Simulation summary

formula	system	theory	remark	out-of-plane IR intensity per cell [km/mol]
β-Si3N4(0001) with 6.0 NH2 and 6.0 NH per nm²	band of the twist of NH2 bonded to Hf and Si (the higher in wavenumber of 2 such; one mode per cell) at the reacting site after the step N-H* + N-HfCl3* → (N)2HfCl2* + HCl (earlier: HfCl4 binds at N-H and loses Cl as HCl), 1.5 nm² cell	GGA-PBEsol	not checked against measurements; another conformer than in r2SCAN+rVV10; the product may have lower forms	10
a-SiO2 with 4.1 surface OH sites per nm²	band of the C-H stretch of CH3 bonded to C (one mode per cell) at the reacting site before the step (O)2Hf(NEtMe)2* + H2O → (O)2Hf(NEtMe)(OH)* + HNEtMe (earlier: Hf(NEtMe)4 binds at O-H and loses NEtMe as HNEtMe, then the grafted group loses NEtMe as HNEtMe to another O-H), cell covering 1.5 square nanometres	GGA-PBEsol	not checked against measurements; one small patch, and a learned potential made the glass	0.1
OH/H-terminated Si(100)-(2×1) (one of each per dimer, all OH on the same side of the dimer row)	band of the antisymmetric C-H stretch of CH3 bonded to N (the higher in wavenumber of 2 such; 2 modes per cell) at the reacting site after the step O-H* + Hf(NEtMe)4 → O-Hf(NEtMe)3* + HNEtMe, cell covering 1.2 square nanometres	GGA-PBEsol	not checked against measurements; the product may have lower forms	0.6
(2×2)-O/Ru(0001), 0.25 ML in hcp hollow sites	band of the bend of CH bonded to two C and Ru (mixed with the C-C stretch of CH bonded to two C and Ru; the 2nd highest in wavenumber of 7 such; 2 modes per cell) at the reacting site after the step RuCp2 → Ru(C5H5)* + C5H5*, cell covering 1.0 square nanometres	GGA-PBEsol	not checked against measurements; the product may have lower forms	0.0
a-InGaZnO4 with 6.9 surface OH sites per nm²	band of the bend of OH bonded to Ga and In (one mode per cell) at the reacting site before the step O-H* + O-Si(SiCl3)Cl2* → (O)2Si(SiCl3)Cl* + HCl (earlier: Si2Cl6 binds at O-H and loses Cl as HCl; SiCl3 = trichlorosilyl), cell covering 1.2 square nanometres	rev-vdW-DF2	not checked against measurements; one small patch, and a learned potential made the glass	1.2
hydroxylated monoclinic HfO2(-111), with 2.3 terminal OH and 2.3 bridging OH per nm²	band of the umbrella of CH3 bonded to In (2 modes per cell) at the reacting site after the step O-H* + InMe3 → O-InMe2* + CH4, 1.3 nm² cell	rev-vdW-DF2	not checked against measurements; the product may have lower forms	1.0